The initial uptake of GeH4 with no inhibitor on bare Si(100), with buckled dimers (p(2×2)) versus dried amorphous SiO2, with strained, exposed Si and 1.4 free OH per nm² (precursor at 10 Pa) was studied in transition-state theory on optB88-vdW//r²SCAN+rVV10 (no better than guessing on published processes) (remark: r2SCAN+rVV10 missed its lab check on sticking probabilities; first steps on ideal surfaces, not a film's selectivity; one patch of a glass that a learned potential made; the limits are for a further step that takes 1 s or no time; the slab has a lower form; this approach missed its lab check on selectivity; uptake on bare Si may be too low), where its lower bound of the base-10 logarithm of the relative uptake rate on bare silicon versus dried SiO2 at 400 °C equals 2.9, its lower bound of the base-10 logarithm of the relative uptake rate on bare silicon versus dried SiO2 at 500 °C equals 2.5, its lower bound of the base-10 logarithm of the relative uptake rate on bare silicon versus dried SiO2 at 600 °C equals 1.7, its log10 uptake rate ratio (bare Si over dried SiO2, 400 °C, upper bound) equals 6.8, its log10 uptake rate ratio (bare Si over dried SiO2, 500 °C, upper bound) equals 6.6 and its log10 uptake rate ratio (bare Si over dried SiO2, 600 °C, upper bound) equals 6.6.